First-principles data

crystal  space group  system  functional  min. optical phonon freq. at Γ (imag. as negative) [cm⁻¹]
CaPb3I8  -  sheet  r²SCAN+rVV10  25.97
orthorhombic SnSiO₄  Cmmm, no. 65  +2.4% biaxial strain in the (010) plane, other dimensions held  PBEsol  168.8
cubic KYHf₂O₆  Fm3̄m, no. 225  -  MACE-MPA-0 (machine-learned potential)  -288.9
WMoRu6  P-6m2  -  PET-OMat-S (machine-learned potential)  86.18